Computed values

Crystal & Symmetry & Case & Method & Remark & low-frequency dielectric constant \\
\hline
Na2Li2SrP2 & R-3m, No. 166 & - & r2SCAN & - & 13.6 \\
In2GaAl3N6 & P3m1, No. 156 & - & PBEsol & doubtful & 10.8 \\
SrCa4O5 & C2/m & +0.8% biaxial strain in the (001) plane & r2SCAN & - & 16.1 \\
Y2LuAlO6 & R-3, No. 148 & - & r2SCAN & - & 18.3 \\